Simulation summary

2H-GaS / r²SCAN+rVV10 / lattice thermal conductivity along the most conductive direction at 300 K (dispersion-corrected r2SCAN): 39.5 W m-1 K-1
SiSeS (P2<sub>1</sub>/c) / r²SCAN+D4 / lattice thermal conductivity along the most conductive direction at 300 K (dispersion-corrected r2SCAN): 6.8 W m-1 K-1